Simulation summary

Q: What does PBEsol give for Cs2SrSiO4 (P-3m1, no. 164)?
A: The density is 5.397 g/cm³, the mean distance to the nearest neighbour is 2.380 Å, the lattice constant a is 3.349 Å, the lattice constant c is 14.11 Å and the mean distance from the Sr site to its 6 nearest neighbours is 2.457 Å.

Q: What does rVV10 give for Pb2V2Te5 (P-3m1, no. 164)?
A: The density is 7.005 g/cm³, the mean distance to the nearest neighbour is 2.962 Å, the lattice constant a is 4.267 Å, the lattice constant c is 17.35 Å and the mean distance from the Pb site to its 6 nearest neighbours is 3.250 Å.

Q: What does rVV10 give for WNb3Se4Te4 (P3m1, no. 156)?
A: The density is 7.098 g/cm³, the mean distance to the nearest neighbour is 2.708 Å, the lattice constant a is 3.568 Å, the lattice constant c is 27.35 Å and the mean distance from the Nb site to its 6 nearest neighbours is 2.760 Å.

Task: estimate the PBEsol result for Mg3Pb5O8 (Imm2).
Answer: density 6.847 g/cm³, mean distance to the nearest neighbour 2.098 Å, lattice constant a 5.639 Å, lattice constant b 5.670 Å, lattice constant c 18.77 Å and mean distance from the Mg site to its 4 nearest neighbours 1.994 Å